| crystal | space group | case | theory | magnetic moment per atom [μB/atom] |
|---|---|---|---|---|
| MnPtNi6 | P4/mmm | at 20 GPa | PBE | 0.8 |
| CrTaN2 | Pmm2, no. 25 | - | RPBE | 0.1 |